DFT results

crystal, system, functional, internuclear distance of the scissile Ge–Si bond to the leaving group [Å]
the intermediate in the aqueous oxidation of the Ge-Si bond of GeH2(OH)-SiH3 (a cluster model of SiGe) by H2O2 with HF, "3 further explicit waters, etchant at 1 mol/L, its parts already together, multistep oxidation; at this point: with the bond whole", B3LYP-D4/C-PCM, 2.708